Simulation summary

[PBE-D3(BJ)] CFI-framework SiO2 at 380 K and 3 bar: energy relative to quartz = 9.08 kJ/mol per T